{"compound": "HfWN2", "space_group": "P-6m2", "system": "P-6m2 ordering, 62% unlike pairs", "method": "RPBE", "remark": "doubtful: it includes the strain energy of another functional's geometry", "energy relative to the P-6m2 ordering with 25% unlike pairs [meV atom⁻¹]": -67.34}